{"compound": "BiSeO3Cl", "space_group": "P212121", "system": "neutral F interstitial, 24-atom cell", "method": "LDA", "remark": "doubtful", "total magnetic moment per cell [μB]": 0.000, "max. atomic spin moment ms [μB]": 0.000}
{"compound": "rhombohedral ScCd3InO6", "space_group": "R3m", "system": "neutral Sc vacancy defect (VSc), 44-atom supercell", "method": "PBEsol", "total magnetic moment per cell [μB]": 2.985, "max. atomic spin moment ms [μB]": 0.289}